NdMoBO6 (P21/c) by r²SCAN => electron mass (along b) 2.8 m_e, electron mass (at 6° from c) 6.0 m_e, electron mass (at 6° from the normal to the bc plane) 20 m_e
scandium iridium oxide (Sc3IrO6) (R-3) by r²SCAN => mean Bader basin volume (Sc) 8.7 Å³, mean Bader basin volume (Ir) 14.1 Å³, mean Bader basin volume (O) 12.9 Å³
AgCuZrS3 (Pnma) by r²SCAN => field gradient Vzz (Ag) -7.75 ×10²¹ V/m², field gradient's asymmetry (Ag) 0.89, field gradient Vzz (Cu) 2.39 ×10²¹ V/m², field gradient's asymmetry (Cu) 0.34, quadrupole coupling size (Cu) 12.7 MHz, highest NQR line (Cu) 6.46 MHz
B10 Na2 O17 Tl2 (C2/c) by r²SCAN shifted to the HSE06 gap + SOC => refractive index at long wavelengths 1.65, electronic permittivity 2.72, refractive index at 589 nm 1.67, birefringence at long wavelengths 0.061, birefringence at 589 nm 0.062, Abbe number 44
C2 Cs2 Hg1 O6 (C2/m) by r²SCAN + SOC => valence spin splitting 0.00 meV, valence spin splitting coefficient α 0.00 eV Å, conduction spin splitting 0.00 meV, conduction spin splitting coefficient α 0.00 eV Å
Ag2Sb3S6 (C2/m) by r²SCAN => mean Bader basin volume (Ag) 18.2 Å³, mean Bader basin volume (Sb) 19.5 Å³, mean Bader basin volume (S) 25.4 Å³
barium gallium telluride (BaGa2Te4) (Cccm) by r²SCAN+rVV10 => mean Bader charge (Ba) 1.44 e, mean Bader charge (Ga) 0.72 e, mean Bader charge (Te) -0.72 e
Ca-Zn-In compound Ca2Zn3In (Cm) by r²SCAN => resistivity times mean free path along worst axis 25.3 ×10⁻¹⁶ Ω m²